Compound, Space group, Case, Functional, Remark, Result
F2NiO2, P-1, "+2.4% [010] uniaxial strain, lateral dimensions fixed", vdW-DF, -, "energy relative to the unstrained cell 1.602 meV/atom; uniaxial stress, positive in tension 2.012 GPa"
In2N7Sc3Y2, R3m, "-4.5% equibiaxial strain in (0001), other strain components zero", r2SCAN meta-GGA, -, "energy relative to the unstrained cell 85.48 meV/atom; mean in-plane stress, positive in tension -26.54 GPa"
HfS6Ti2, P-31m, (0001) plane strained biaxially by -0.5%, r2SCAN+D3(BJ), -, "energy relative to the unstrained cell 0.580 meV/atom; mean in-plane stress, positive in tension -0.927 GPa"
AlAsCdSe, R3m, (0001) plane strained biaxially by -3%, r2SCAN meta-GGA, -, "energy relative to the unstrained cell 18.60 meV/atom; mean in-plane stress, positive in tension -3.948 GPa"
Ba3P2O2Se6, P-3m1, -0.75% biaxial strain in the (0001) plane, r2SCAN meta-GGA, -, "energy relative to the unstrained cell 0.507 meV/atom; mean in-plane stress, positive in tension -0.391 GPa"
InN3Sc2, P-3m1, "-3.6% equibiaxial strain in (0001), other strain components zero", r2SCAN meta-GGA, -, "energy relative to the unstrained cell 55.84 meV/atom; mean in-plane stress, positive in tension -22.14 GPa"
O12Sc5WY, P1, (001) plane strained biaxially by -1%, PET-OMAD-S (machine-learned potential), -, "energy relative to the unstrained cell 2.070 meV/atom; mean in-plane stress, positive in tension -2.912 GPa"
ordered In0.2Al0.8P, R3m, (0001) plane strained biaxially by +0.5%, PET-OMAD-S (machine-learned potential), -, "energy relative to the unstrained cell 0.563 meV/atom; mean in-plane stress, positive in tension 0.825 GPa"
HfNb2N, P4/nmm, +2% biaxial strain in the (001) plane, HSE06 hybrid DFT, -, "energy relative to the unstrained cell 9.806 meV/atom; mean in-plane stress, positive in tension 5.406 GPa"
AgAuPt2, P2/m, (001) plane strained biaxially by +1%, PET-MAD-S 1.6 (machine-learned potential), -, "energy relative to the unstrained cell 3.083 meV/atom; mean in-plane stress, positive in tension 2.912 GPa"
Mg2HfZrN4, P2/m, +1.2% biaxial strain in the (010) plane, r2SCAN meta-GGA, -, "energy relative to the unstrained cell 4.349 meV/atom; mean in-plane stress, positive in tension 5.269 GPa"
CaH6LuNa, P-6, (0001) plane strained biaxially by -1%, PET-OMat-S (machine-learned potential), -, "energy relative to the unstrained cell 0.769 meV/atom; mean in-plane stress, positive in tension -1.137 GPa"
MgSSeZn, R3m, (10-10) plane strained biaxially by +1.5%, CHGNet 0.3.0 (machine-learned potential), -, "energy relative to the unstrained cell 1.892 meV/atom; mean in-plane stress, positive in tension 0.845 GPa"
Cd4SSe3, Pm, +1.6% biaxial strain in the (001) plane, DFT-LDA, -, "energy relative to the unstrained cell 3.024 meV/atom; mean in-plane stress, positive in tension 1.248 GPa"
zirconium germanate, Cmmm, uniaxial [100] strain of -2.25%, DFT (PBEsol), -, "energy relative to the unstrained cell 6.083 meV/atom; uniaxial stress, positive in tension -7.677 GPa"
C49 hafnium disilicide, -, (010) plane strained biaxially by +1.5%, PET-OMat-S (machine-learned potential), -, "energy relative to the unstrained cell 5.618 meV/atom; mean in-plane stress, positive in tension 3.603 GPa"
zinc telluride, P6422, (11-20) plane strained biaxially by +1.2%, BEEF-vdW, -, "energy relative to the unstrained cell 1.951 meV/atom; mean in-plane stress, positive in tension 1.004 GPa"
InScSe2, P63/mmc, (0001) plane strained biaxially by +1%, DFT (PBEsol), -, "energy relative to the unstrained cell 1.307 meV/atom; mean in-plane stress, positive in tension 0.853 GPa"
Au2BaLaSn2, P-3m1, uniaxial [0001] strain of +1%, SevenNet-0 (machine-learned potential), -, "energy relative to the unstrained cell 0.226 meV/atom; uniaxial stress, positive in tension 0.245 GPa"
ordered In2Se2.5S0.5, Cm, uniaxial [010] strain of +2.4%, rVV10, -, "energy relative to the unstrained cell 3.313 meV/atom; uniaxial stress, positive in tension 1.635 GPa"
Na2S2Se2SiZn, Fmm2, (010) plane strained biaxially by +2.4%, PET-OMAD-S (machine-learned potential), -, "energy relative to the unstrained cell 7.689 meV/atom; mean in-plane stress, positive in tension 2.059 GPa"
triclinic CaGe2O5, -, "+2% equibiaxial strain in (100), other strain components zero", HSE06 hybrid DFT, doubtful: two programs disagree under PBEsol, energy relative to the unstrained cell 9.849 meV/atom
BiF6K2Rb, R3, (11-20) plane strained biaxially by +2%, MACE-MPA-0 (machine-learned potential), -, "energy relative to the unstrained cell 1.798 meV/atom; mean in-plane stress, positive in tension 0.628 GPa"
barium hexafluorostannate, R-3m, uniaxial [11-20] strain of -2%, SevenNet-0 (machine-learned potential), -, "energy relative to the unstrained cell 0.997 meV/atom; uniaxial stress, positive in tension -0.993 GPa"
RbScTe2, R-3m, uniaxial [1-100] strain of -1%, r2SCAN meta-GGA, -, "energy relative to the unstrained cell 0.506 meV/atom; uniaxial stress, positive in tension -0.473 GPa"
B3PAsSb, P3m1, +1.6% uniaxial strain along [0001], r2SCAN meta-GGA, -, "energy relative to the unstrained cell 3.633 meV/atom; uniaxial stress, positive in tension 5.050 GPa"
Al2AsGaP2, P3m1, (0001) plane strained biaxially by +0.75%, r2SCAN meta-GGA, -, "energy relative to the unstrained cell 1.355 meV/atom; mean in-plane stress, positive in tension 1.404 GPa"
hcp Ag, P63/mmc, +2.25% shear strain between [0001] and [11-20], PET-OMat-S (machine-learned potential), -, energy relative to the unstrained cell 0.671 meV/atom; shear stress 0.496 GPa
AsO6SbSc2, R3m, (10-10) plane strained biaxially by -0.8%, DFT-LDA, -, "energy relative to the unstrained cell 0.761 meV/atom; mean in-plane stress, positive in tension -1.083 GPa"
InGaO3, R3c, +1.5% biaxial strain in the (0001) plane, PET-MAD-S 1.6 (machine-learned potential), -, "energy relative to the unstrained cell 6.317 meV/atom; mean in-plane stress, positive in tension 6.064 GPa"
hexagonal CoGeMn, P63/mmc, (10-10) plane strained biaxially by +1.6%, PET-OMat-S (machine-learned potential), -, "energy relative to the unstrained cell 4.360 meV/atom; mean in-plane stress, positive in tension 3.418 GPa"
HfPtS4, P-3m1, (0001) plane strained biaxially by -2%, DFT-LDA, -, "energy relative to the unstrained cell 10.22 meV/atom; mean in-plane stress, positive in tension -4.359 GPa"